{"formula": "orthorhombic HfNbMo", "sg": "No. 74", "xc": "WC", "computed electronic band gap [eV]": 0.00}
{"formula": "tetragonal LaBi2O4Br", "sg": "No. 123", "case": "in the unit cell of YBi2O4Br", "xc": "r2SCAN", "computed electronic band gap [eV]": 1.66}
{"formula": "La4Zn4Ge2InSn", "sg": "Imm2", "xc": "PBEsol", "computed electronic band gap [eV]": 0.00}
{"formula": "monoclinic AlB3As4", "sg": "No. 8", "xc": "HSE06", "computed electronic band gap [eV]": 1.17}
{"formula": "orthorhombic Mn2FeNi", "sg": "No. 25", "xc": "LDA", "computed electronic band gap [eV]": 0.00}
{"formula": "rhombohedral Ga3VO7", "sg": "No. 160", "case": "(11-20) biaxial strain, ε = -1%", "xc": "HSE06", "computed electronic band gap [eV]": 4.99}
{"formula": "Y2PbSnO6", "sg": "R-3", "xc": "BLYP", "computed electronic band gap [eV]": 2.68}
{"formula": "c-BN", "case": "-0.5% uniaxial deformation along [111]", "experiment": "unstrained BN (cubic, F-43m): band gap 6.2 eV (indirect)", "xc": "TASK", "computed electronic band gap [eV]": 5.39}
{"formula": "cubic PdAuIn2", "sg": "No. 225", "xc": "LDA", "computed electronic band gap [eV]": 0.00}
{"formula": "cubic MgPd2Ga", "sg": "No. 225", "xc": "HSE06", "computed electronic band gap [eV]": 0.00}
{"formula": "trigonal Sr3SSe2", "sg": "No. 164", "case": "+1% uniaxial deformation along [1-100]", "xc": "LAK", "computed electronic band gap [eV]": 2.89}
{"formula": "cubic ordered Ge0.5Si2.5N4", "sg": "No. 216", "xc": "evGW0@r2SCAN", "computed electronic band gap [eV]": 5.15}
{"formula": "Sc2ZnIn", "sg": "P4/mmm", "case": "+2.25% shear strain between [100] and [001]", "xc": "r2SCAN", "computed electronic band gap [eV]": 0.00}
{"formula": "tetragonal Mg2PdNi", "sg": "No. 123", "xc": "vdW-DF2", "remark": "doubtful: it relaxed to a cell whose proportions differ from the given one's by over 8%", "computed electronic band gap [eV]": 0.00}
{"formula": "trigonal Li2SiF6", "sg": "No. 162", "xc": "HSE06", "computed electronic band gap [eV]": 11.22}
{"formula": "tetragonal Ti2NiAu", "sg": "No. 99", "case": "(100) biaxial strain, ε = +1.2%", "xc": "SCAN+rVV10", "computed electronic band gap [eV]": 0.00}
{"formula": "hexagonal Cd5Ag", "sg": "No. 187", "xc": "HISS", "computed electronic band gap [eV]": 0.00}
{"formula": "orthorhombic Mg2PbGeN4", "sg": "No. 31", "case": "in the unit cell of Mg2SnGeN4", "xc": "LDA", "computed electronic band gap [eV]": 0.94}
{"formula": "rhombohedral Ga3AlPAs3", "sg": "No. 160", "case": "(11-20) biaxial strain, ε = +1.2%", "xc": "DD-r2SCANH", "computed electronic band gap [eV]": 1.69}
{"formula": "tetragonal BeZnGe2As4", "sg": "No. 82", "case": "under +6.75% shear between [100] and [001]", "xc": "DD-RSH-CAM", "computed electronic band gap [eV]": 0.81}
{"formula": "Pt3Zn5", "sg": "Cmmm", "xc": "r2SCAN", "computed electronic band gap [eV]": 0.00}
{"formula": "orthorhombic InGaAl2P4", "sg": "No. 38", "xc": "HSE06", "computed electronic band gap [eV]": 2.19}
{"formula": "Al3PAsSb", "sg": "Cm", "case": "+2.25% shear strain between [010] and [001]", "xc": "HSE06", "computed electronic band gap [eV]": 1.27}
{"formula": "tetragonal ScPd2Cu", "sg": "No. 139", "xc": "rev-vdW-DF2", "computed electronic band gap [eV]": 0.00}
{"formula": "orthorhombic K2TaNbO6", "sg": "No. 44", "experiment": "KTa0.5Nb0.5O3 (alloy): band gap 3.6 eV", "xc": "r2SCAN+rVV10", "computed electronic band gap [eV]": 2.47}
{"formula": "tetragonal WNi3Mg2", "sg": "No. 123", "xc": "HSE06", "computed electronic band gap [eV]": 0.00}
{"formula": "HfSnS2Se2", "sg": "Pm", "xc": "rVV10", "computed electronic band gap [eV]": 0.00}
{"formula": "orthorhombic Nb2ZnGa5", "sg": "No. 65", "case": "in the unit cell of Hf2ZnGa5", "xc": "HSE06", "computed electronic band gap [eV]": 0.00}
{"formula": "orthorhombic NbRh5", "sg": "No. 65", "xc": "LDA", "computed electronic band gap [eV]": 0.00}
{"formula": "MgPb3Sn2Se6", "sg": "P3m1", "case": "+1.8% shear strain between [11-20] and [1-100]", "xc": "HSE06", "computed electronic band gap [eV]": 0.28}
{"formula": "trigonal SrMg2Sb2", "sg": "No. 164", "xc": "HSE06", "computed electronic band gap [eV]": 1.49}
{"formula": "Au3TaSe2Te2", "sg": "Cmm2", "case": "on the lattice of Ag3TaSe2Te2", "xc": "MS2", "computed electronic band gap [eV]": 0.53}